Calculated properties

- amorphous TiO2 with 4.1 OH per nm², MoO2Cl2 adsorbed on a full inhibitor layer of butylphosphonic acid (bound by BuPO3H2 + OH* → PC4H10O3* + H2O; 3.4 per nm²), less one molecule per cell,, 1.46 nm² cell: transition-state theory on optB88-vdW//r2SCAN+rVV10 (remark: not checked against measurements; one patch of a glass that a learned potential made; the reference layer relaxed to a lower form; with estimated vibrations) Arrhenius activation energy Ea,des for desorption of the intact molecule, T = 400 °C 0.88 eV, 250 °C rate constant for desorption as the intact molecule, as log10(k/s⁻¹) 9.4, 400 °C rate constant for desorption as the intact molecule, as log10(k/s⁻¹) 11.3, 550 °C rate constant for desorption as the intact molecule, as log10(k/s⁻¹) 12.5
- amorphous SiO2 with 4.1 OH per nm², tetrakis(dimethylamido)hafnium adsorbed on a full inhibitor layer of butyl(dimethylamino)dimethylsilane (bound by SiMe2(nBu)(NMe2) + H* → SiC6H15* + C2H7N; 2.1 per nm²), less one molecule per cell,, 1.45 nm² cell: transition-state theory on optB88-vdW//r2SCAN+rVV10 (remark: not checked against measurements; one patch of a glass that a learned potential made; the slab has a lower form; with estimated vibrations) Arrhenius activation energy Ea,des for desorption of the intact molecule, T = 250 °C 1.33 eV, 150 °C rate constant for desorption as the intact molecule, as log10(k/s⁻¹) 3.2, 250 °C rate constant for desorption as the intact molecule, as log10(k/s⁻¹) 6.3, 350 °C rate constant for desorption as the intact molecule, as log10(k/s⁻¹) 8.3